NbZr₄Zn₃ (P4/mmm) was studied in HSE06, where its computed band gap equals 0.00 eV. ZnTlAs₃O₆ (R3) was studied in r2SCAN, where its computed band gap equals 3.09 eV. ZnCd₃Se₄ (P4̄3m) was studied in LDA, where its computed band gap equals 0.42 eV. TiNiGe (Pnma) was studied in MS2, where its computed band gap equals 0.00 eV. Hf₂TaS₃Te₃ (P3m1) was studied in EV93, where its computed band gap equals 0.00 eV. Within HSE03, SrPbMg2O2S2 (P3m1) is found to have a computed band gap of 3.37 eV. Within r2SCAN, K3Ag3Bi2 (R-3m) is found to have a computed band gap of 1.33 eV. Within r2SCAN, AgGa5S4Se4 (P-42m) is found to have a computed band gap of 0.94 eV.